First-principles data

| Formula | Space group | Case | Functional | E_strained − E_unstrained [meV atom⁻¹] | σ (uniaxial, tension positive) [GPa] |
|---|---|---|---|---|---|
| TaNb2C3 | R32 | +3% [0001] uniaxial strain, lateral dimensions fixed | PET-MAD-S 1.6 (machine-learned potential) | 17.15 | 14.67 |